Simulation summary

MACE-MPA-0+D3(BJ) (machine-learned potential) predicts that Sc4Al3N7 in R-3m (-1% biaxial strain in the (0001) plane) has an energy relative to the unstrained cell of 3.463 meV/atom and a mean in-plane stress, positive in tension of -5.667 GPa. LDA predicts that AlB3Sb4 in P-43m, #215 (shear strain of +2.25% between the [001] and [110] directions) (remark: doubtful: it includes the strain energy of another functional's geometry) has an energy relative to the unstrained cell of 1.924 meV/atom. PET-OMat-S (machine-learned potential) predicts that cristobalite-type boron arsenate (+0.75% (110) biaxial strain) has an energy relative to the unstrained cell of 0.511 meV/atom and a mean in-plane stress, positive in tension of 0.899 GPa. PBEsol predicts that Si2GeSn in Pmm2 (+3% uniaxial strain along [001]) has an energy relative to the unstrained cell of 5.801 meV/atom and a uniaxial stress, positive in tension of 2.610 GPa. PBEsol gives Ti2LaKO6 in P4/mmm, #123 (+1.2% (001) biaxial strain) an energy relative to the unstrained cell of 3.307 meV/atom and a mean in-plane stress, positive in tension of 3.955 GPa. PET-OMat-S (machine-learned potential) gives Ag3Ta in Pm-3m, #221 (-3% [111] uniaxial strain) an energy relative to the unstrained cell of 4.869 meV/atom and a uniaxial stress, positive in tension of -2.599 GPa. PET-OMAD-S (machine-learned potential) predicts that α-Ga2O3 in R-3c (-2% uniaxial strain along [0001]) has an energy relative to the unstrained cell of 3.156 meV/atom and a uniaxial stress, positive in tension of -5.268 GPa. SCAN gives rhombohedral Sb in R-3m (+2.4% uniaxial strain along [0001]) an energy relative to the unstrained cell of 2.385 meV/atom and a uniaxial stress, positive in tension of 1.098 GPa. PET-MAD-S 1.6 (machine-learned potential) gives a sheet of BiSb3Se2Te4 (+1% uniaxial strain along a shortest lattice vector, other dimensions held) an energy relative to the unstrained cell of 0.534 meV/atom and a uniaxial stress, positive in tension of 0.547 N/m. rSCAN predicts that a sheet of tungsten disulphide (isotropic in-plane strain of +2%) has an energy relative to the unstrained cell of 13.08 meV/atom and a mean in-plane stress, positive in tension of 3.550 N/m. PBEsol gives AlInAsSb in Pmm2, #25 (ε_biax = +1% in the (001) plane, all other strains zero) an energy relative to the unstrained cell of 2.088 meV/atom and a mean in-plane stress, positive in tension of 1.114 GPa. LDA gives strontium titanium oxide in Amm2, #38 (+1.5% [001] uniaxial strain) (remark: doubtful) an energy relative to the unstrained cell of 2.278 meV/atom and a uniaxial stress, positive in tension of 3.911 GPa.